Calculated properties

a-HfO2 with an OH site density of 6.7 sites/nm², reaction O-H* + HfCp2Cl2 → O-Hf(C5H5)2Cl* + HCl (HfCp2Cl2 = dichlorobis(cyclopentadienyl)hafnium) at a full inhibitor layer of (dimethylamino)trimethylsilane (bound by SiMe3(NMe2) + H* → SiC3H9* + C2H7N; 2.5 per nm²), less one molecule per cell,, lateral cell area 1.19 nm², under 10 Pa of gas
functional: transition-state theory on HSE06-D3(BJ)//r2SCAN+rVV10
remark: not checked against measurements; from a constrained structure, not a true saddle; one patch of a glass that a learned potential made; with estimated vibrations
log₁₀ of the net reaction rate per surface site (s⁻¹) at 150 °C, side reactions ignored: -4.2
log₁₀ of the net reaction rate per surface site (s⁻¹) at 250 °C, side reactions ignored: -2.6
log₁₀ of the net reaction rate per surface site (s⁻¹) at 350 °C, side reactions ignored: -2.2

clean (0001) facet of Ru, reaction HfCp(NMe2)3 → Hf(C5H5)(NMe2)2* + NMe2* (HfCp(NMe2)3 = (cyclopentadienyl)tris(dimethylamido)hafnium) at a full inhibitor layer of benzaldehyde (bound by benzaldehyde → C7H5O* + ½ H2; 2.5 per nm²), less one molecule per cell,, lateral cell area 1.57 nm², under 10 Pa of gas
functional: transition-state theory on optB88-vdW//r2SCAN+rVV10
remark: not checked against measurements; the product can fall back, so it assumes a further step that takes 1 s; with estimated vibrations
log₁₀ of the net reaction rate per surface site (s⁻¹) at 150 °C, side reactions ignored: -22.7
log₁₀ of the net reaction rate per surface site (s⁻¹) at 250 °C, side reactions ignored: -22.3
log₁₀ of the net reaction rate per surface site (s⁻¹) at 350 °C, side reactions ignored: -22.0

a-SiO2 with an OH site density of 4.1 sites/nm², reaction O-H* + MoO2Cl2 → O-MoO2Cl* + HCl at a full inhibitor layer of hexamethyldisilazane (bound by SiMe3(NHSiMe3) + H* → SiC3H9* + SiC3H11N; 2.8 per nm²), less one molecule per cell,, lateral cell area 1.45 nm², under 10 Pa of gas
functional: transition-state theory on HSE06-D3(BJ)//r2SCAN+rVV10
remark: not checked against measurements; one patch of a glass that a learned potential made; the slab has a lower form; with estimated vibrations
log₁₀ of the net reaction rate per surface site (s⁻¹) at 250 °C, side reactions ignored: -1.9
log₁₀ of the net reaction rate per surface site (s⁻¹) at 400 °C, side reactions ignored: -1.5
log₁₀ of the net reaction rate per surface site (s⁻¹) at 550 °C, side reactions ignored: -1.3

a-Si3N4 with 4.3 NH2/nm² and 4.3 NH/nm², reaction Mo(MeCp)(CO)2(NO) → Mo(MeCp)(CO)(NO)* + CO (Mo(MeCp)(CO)2(NO) = dicarbonyl(methylcyclopentadienyl)(nitrosyl)molybdenum) at a full inhibitor layer of acetic acid (bound by AcOH + NH2* → C2H3O2* + NH3; 4.3 per nm²), less one molecule per cell,, lateral cell area 1.16 nm², under 10 Pa of gas
functional: transition-state theory on ωB97M-V//r2SCAN+rVV10
remark: not checked against measurements; its edge-sharing tetrahedra may be unusually reactive; one patch of a glass that a learned potential made; the slab has a lower form; with estimated vibrations
log₁₀ of the net reaction rate per surface site (s⁻¹) at 150 °C, side reactions ignored: -11.6
log₁₀ of the net reaction rate per surface site (s⁻¹) at 250 °C, side reactions ignored: -9.8
log₁₀ of the net reaction rate per surface site (s⁻¹) at 350 °C, side reactions ignored: -8.5

clean (110) facet of Mo, reaction Mo(NtBu)2(NMe2)2 → Mo(NtBu)2(NMe2)* + NMe2* (Mo(NtBu)2(NMe2)2 = bis(tert-butylimido)bis(dimethylamido)molybdenum) at a full inhibitor layer of pyridine (bound by pyridine → C5H4N* + ½ H2; 4.6 per nm²), less one molecule per cell,, lateral cell area 1.54 nm², under 10 Pa of gas
functional: transition-state theory on r2SCAN+rVV10
remark: not checked against measurements; from a constrained structure, not a true saddle; its electronic state is in doubt; the top may be a constrained point on the way into the layer; with estimated vibrations
log₁₀ of the net reaction rate per surface site (s⁻¹) at 150 °C, side reactions ignored: -22.1
log₁₀ of the net reaction rate per surface site (s⁻¹) at 250 °C, side reactions ignored: -19.1
log₁₀ of the net reaction rate per surface site (s⁻¹) at 350 °C, side reactions ignored: -17.6

bare W(110), reaction [C2H3O2]* + Mo(MeCp)(CO)2(NO) → [C2H3O2]Mo(MeCp)(CO)(NO)* + CO (Mo(MeCp)(CO)2(NO) = dicarbonyl(methylcyclopentadienyl)(nitrosyl)molybdenum) at a full inhibitor layer of acetic acid (bound by AcOH → C2H3O2* + ½ H2; 7.4 per nm²), less one molecule per cell,, 1.48 nm² cell, gas at 10 Pa
functional: transition-state theory on r2SCAN+rVV10
remark: not checked against measurements; an unconfirmed saddle; with estimated vibrations
log₁₀ of the net reaction rate per surface site (s⁻¹) at 150 °C, side reactions ignored: -26.4
log₁₀ of the net reaction rate per surface site (s⁻¹) at 250 °C, side reactions ignored: -22.3
log₁₀ of the net reaction rate per surface site (s⁻¹) at 350 °C, side reactions ignored: -19.5

clean (100)-oriented TiN surface, reaction [C5HF6O2]* + MoO2Cl2 → Cl* + [C5HF6O2]MoO2Cl* at a full inhibitor layer of hexafluoroacetylacetone (enol) (bound by Hhfac → C5HO2F6* + ½ H2; 2.8 per nm²), lateral cell area 1.78 nm², under 10 Pa of gas
functional: transition-state theory on rev-vdW-DF2//r2SCAN+rVV10
remark: not checked against measurements; its electronic state is in doubt; other bonds change too; the product can fall back, so it assumes a further step that takes 1 s; with estimated vibrations
log₁₀ of the net reaction rate per surface site (s⁻¹) at 250 °C, side reactions ignored: -26.0
log₁₀ of the net reaction rate per surface site (s⁻¹) at 400 °C, side reactions ignored: -20.7
log₁₀ of the net reaction rate per surface site (s⁻¹) at 550 °C, side reactions ignored: -18.7

a-Al2O3 with an OH site density of 7.2 sites/nm², reaction [C6H5N]H* + Mo(NtBu)2(NMe2)2 → [C6H5N]Mo(NtBu)2(NMe2)* + HNMe2 (Mo(NtBu)2(NMe2)2 = bis(tert-butylimido)bis(dimethylamido)molybdenum) at a full inhibitor layer of aniline (bound by aniline + OH* → C6H6N* + H2O; 4.5 per nm²), less one molecule per cell,, lateral cell area 1.11 nm², under 10 Pa of gas
functional: transition-state theory on optB88-vdW//r2SCAN+rVV10
remark: not checked against measurements; crowded by its periodic images; one patch of a glass that a learned potential made; the slab has a lower form; with estimated vibrations
log₁₀ of the net reaction rate per surface site (s⁻¹) at 150 °C, side reactions ignored: -25.3
log₁₀ of the net reaction rate per surface site (s⁻¹) at 250 °C, side reactions ignored: -21.6
log₁₀ of the net reaction rate per surface site (s⁻¹) at 350 °C, side reactions ignored: -19.0

amorphous WO3 with 4.1 OH per nm² (a model of tungsten's native oxide), reaction O-H* + MoO2Cl2 → O-MoO2Cl* + HCl at a full inhibitor layer of acetic acid (bound by AcOH + OH* → C2H3O2* + H2O; 3.4 per nm²), less one molecule per cell,, 1.46 nm² cell, gas at 10 Pa
functional: transition-state theory on rev-vdW-DF2//r2SCAN+rVV10
remark: not checked against measurements; a structure isn't fully relaxed; one patch of a glass that a learned potential made; with estimated vibrations
log₁₀ of the net reaction rate per surface site (s⁻¹) at 250 °C, side reactions ignored: -2.7
log₁₀ of the net reaction rate per surface site (s⁻¹) at 400 °C, side reactions ignored: -2.2
log₁₀ of the net reaction rate per surface site (s⁻¹) at 550 °C, side reactions ignored: -1.8